DFT results

WAs2Te2 [P3m1, No. 156] / G0W0 from r²SCAN (with r²SCAN's spin-orbit coupling added) / computed direct bandgap Eg,dir (G0W0 with SOC): 0.98 eV / smallest vertical gap minus band gap by single-shot GW including spin-orbit effects: 0.00 eV
zinc-blende AlP / G0W0 from r²SCAN / computed direct bandgap Eg,dir (G0W0 with SOC): 4.48 eV / smallest vertical gap minus band gap by single-shot GW including spin-orbit effects: 1.83 eV
Rb4InHf3SbO12 [P3m1] / G0W0 from r²SCAN (with r²SCAN's spin-orbit coupling added) / computed direct bandgap Eg,dir (G0W0 with SOC): 5.41 eV / smallest vertical gap minus band gap by single-shot GW including spin-orbit effects: 0.00 eV
Ga5As3S3 [Pmm2, No. 25] / G0W0 from r²SCAN (with r²SCAN's spin-orbit coupling added) / computed direct bandgap Eg,dir (G0W0 with SOC): 1.94 eV / smallest vertical gap minus band gap by single-shot GW including spin-orbit effects: 0.00 eV
Li5GaAs2S [I-4m2, No. 119] / G0W0 from r²SCAN (with r²SCAN's spin-orbit coupling added) / computed direct bandgap Eg,dir (G0W0 with SOC): 2.12 eV / smallest vertical gap minus band gap by single-shot GW including spin-orbit effects: 0.00 eV
tetragonal scheelite BiVO4 / G0W0 from r²SCAN (with r²SCAN's spin-orbit coupling added) / computed direct bandgap Eg,dir (G0W0 with SOC): 3.42 eV / smallest vertical gap minus band gap by single-shot GW including spin-orbit effects: 0.07 eV
TaReO6 [P4/n, No. 85] / G0W0 from r²SCAN (with r²SCAN's spin-orbit coupling added) / computed direct bandgap Eg,dir (G0W0 with SOC): 2.23 eV / smallest vertical gap minus band gap by single-shot GW including spin-orbit effects: 0.04 eV
AlAsO4 [P2/c] / G0W0 from r²SCAN (with r²SCAN's spin-orbit coupling added) / computed direct bandgap Eg,dir (G0W0 with SOC): 5.78 eV / smallest vertical gap minus band gap by single-shot GW including spin-orbit effects: 0.00 eV